Computed values

According to B3LYP-D4/C-PCM, the second transition state for hydrolysis of the Si–Ge bond in the SiGe cluster model Si(GeH3)(OH)2-GeH3 in water (3 further explicit waters, in pure water, associative path; at this point: Si-Ge breaks) has a silicon–germanium separation along the bond to the leaving group of 2.975 Å and an abs(ν_imag) of 87 cm^-1.
At the B3LYP-D4/C-PCM level, the intermediate in the aqueous oxidation of the Si-Ge bond of SiF3-GeH3 (a cluster model of SiGe) by peracetic acid (3 further explicit waters, etchant at 1 mol/L, multistep oxidation; at this point: adduct) shows a silicon–germanium separation along the bond to the leaving group of 2.410 Å, a Si–O bond distance (new bond) of 1.809 Å and a bond angle between the newly attached and departing groups of 85 deg.
At the B3LYP-D4/C-PCM level, TS2 (Si(GeH3)(OH)2-GeH3 + HF, Si–Ge cleavage, SiGe cluster model, aq.) (3 further explicit waters, etchant at 1 mol/L, associative path; at this point: Si-Ge breaks) (remark: the vibrations don't confirm a saddle) shows a silicon–germanium separation along the bond to the leaving group of 3.274 Å and an abs(ν_imag) of 7 cm^-1.
According to B3LYP-D4/C-PCM, the first intermediate in the aqueous cleavage of the Si-Ge bond of SiH(SiH3)2-GeH3 (a cluster model of SiGe) by OH⁻ (3 further explicit waters, etchant at 1 mol/L, associative path; at this point: adduct) has a silicon–germanium separation along the bond to the leaving group of 2.900 Å, a Si–O bond distance (new bond) of 1.778 Å and a bond angle between the newly attached and departing groups of 172 deg.
At the B3LYP-D4/C-PCM level, the third transition state in the aqueous cleavage of the Si-Ge bond of Si(SiH3)2(OH)-GeH3 (a cluster model of SiGe) by HF2⁻ (3 further explicit waters, etchant at 1 mol/L, associative path; at this point: H transfer) shows a silicon–germanium separation along the bond to the leaving group of 4.159 Å and an abs(ν_imag) of 817 cm^-1.
At the B3LYP-D4/C-PCM level, TS1 (aqueous Si–Ge cleavage by H2F3⁻, Si(GeH3)(OH)2-GeH3 cluster model of SiGe) (3 further explicit waters, etchant at 1 mol/L, associative path; at this point: Si-F forms and H transfer) shows a silicon–germanium separation along the bond to the leaving group of 2.388 Å, an abs(ν_imag) of 84 cm^-1, an interatomic distance r(Si-F) for the developing bond of 2.274 Å and an angle θ between the incipient bond and the bond to the leaving group (LG) of 80 deg.
According to B3LYP-D4/C-PCM, the first intermediate in the aqueous oxidation of the Si-Ge bond of Si(SiH3)2(OH)-GeH3 (a cluster model of SiGe) by H2O2 (3 further explicit waters, etchant at 1 mol/L, multistep oxidation; at this point: adduct) has a silicon–germanium separation along the bond to the leaving group of 2.562 Å.
According to B3LYP-D4/C-PCM, the first transition state in the aqueous oxidation of the Si-Ge bond of SiH(GeH3)(SiH3)-GeH3 (a cluster model of SiGe) by HO2⁻ (3 further explicit waters, etchant at 1 mol/L, multistep oxidation; at this point: Si-O forms) has a silicon–germanium separation along the bond to the leaving group of 2.393 Å, an abs(ν_imag) of 81 cm^-1, an interatomic distance r(Si-O) for the developing bond of 2.250 Å and an angle θ between the incipient bond and the bond to the leaving group (LG) of 85 deg.
At the B3LYP-D4/C-PCM level, the first intermediate in the aqueous oxidation of the Si-Ge bond of SiH(OH)2-GeH3 (a cluster model of SiGe) by H2O2 (3 further explicit waters, etchant at 1 mol/L, multistep oxidation; at this point: adduct) shows a silicon–germanium separation along the bond to the leaving group of 2.422 Å.
According to B3LYP-D4/C-PCM, the first intermediate in the aqueous oxidation of the Si-Ge bond of SiH2(OH)-GeH3 (a cluster model of SiGe) by H2O2 (3 further explicit waters, etchant at 1 mol/L, multistep oxidation; at this point: adduct) has a silicon–germanium separation along the bond to the leaving group of 2.427 Å.
According to B3LYP-D4/C-PCM, the second intermediate in the aqueous oxidation of the Si-Ge bond of Si(GeH3)(OH)2-GeH3 (a cluster model of SiGe) by H2O2 with F⁻ (3 further explicit waters, etchant at 1 mol/L, its parts already together, multistep oxidation; at this point: with the bond broken and a new group on the center) has a silicon–germanium separation along the bond to the leaving group of 4.249 Å, a Si–F bond distance (new bond) of 1.627 Å and a bond angle between the newly attached and departing groups of 108 deg.
According to B3LYP-D4/C-PCM, the first transition state in the aqueous oxidation of the Si-Ge bond of SiH2(OH)-Ge(SiH3)3 (a cluster model of SiGe) by H2O2 (3 further explicit waters, etchant at 1 mol/L, multistep oxidation; at this point: Si-O forms and H transfer) has a silicon–germanium separation along the bond to the leaving group of 2.418 Å, an abs(ν_imag) of 376 cm^-1, an interatomic distance r(Si-O) for the developing bond of 1.980 Å and an angle θ between the incipient bond and the bond to the leaving group (LG) of 85 deg.